First-principles data

HfFe3B2 (P6/mmm), spin-unpolarized / DFT-PBE / theoretical density: 9.81 g cm⁻³ / atomization energy per atom: 6.06 eV/atom / DOS(EF): 1.30 per eV per atom
K2ZrSe3 (Cmc2_1) / DFT-PBE / theoretical density: 3.34 g cm⁻³ / atomization energy per atom: 4.00 eV/atom
NiMn2O5 (P-1) / DFT-PBE / theoretical density: 5.39 g cm⁻³ / atomization energy per atom: 4.95 eV/atom / DOS(EF): 0.06 per eV per atom
Sr3BiI3 (Pm-3m) / DFT-PBE / theoretical density: 4.59 g cm⁻³ / energy relative to the most stable decomposition products: -34 meV per atom / atomization energy per atom: 3.08 eV/atom
Hf2TaB6 (P6/mmm) / DFT-PBE / theoretical density: 11.49 g cm⁻³ / energy relative to the most stable decomposition products: -1 meV per atom / atomization energy per atom: 7.39 eV/atom / DOS(EF): 0.20 per eV per atom
CuMoI4 (Pmc2_1) / r2SCAN+rVV10 / theoretical density: 5.70 g cm⁻³ / energy relative to the most stable decomposition products: 100 meV per atom / atomization energy per atom: 2.88 eV/atom
RbNaSiF6 (P4_2/mmc) / DFT-r2SCAN / theoretical density: 3.14 g cm⁻³ / energy relative to the most stable decomposition products: 40 meV per atom / atomization energy per atom: 4.65 eV/atom
InAlPoTe4 (I-4) / r2SCAN+rVV10 / theoretical density: 6.03 g cm⁻³ / energy relative to the most stable decomposition products: -26 meV per atom / atomization energy per atom: 3.06 eV/atom
CsGaS2-mC16 (C2/c) / DFT-r2SCAN / theoretical density: 3.51 g cm⁻³ / atomization energy per atom: 3.61 eV/atom
CsRb(SCN)2 (Pmm2) / DFT-PBEsol / theoretical density: 2.68 g cm⁻³
FeScO2(OH)2 (Cc) / r2SCAN+U / theoretical density: 3.88 g cm⁻³
L11 silver antimony ditelluride / r2SCAN+rVV10 / theoretical density: 7.24 g cm⁻³ / energy relative to the most stable decomposition products: 11 meV per atom / atomization energy per atom: 2.84 eV/atom / DOS(EF): 0.25 per eV per atom [experimental value: AgSbTe2 (Fm-3m): density 7.12 g/cm³ (composition may be Ag19Sb29Te52)]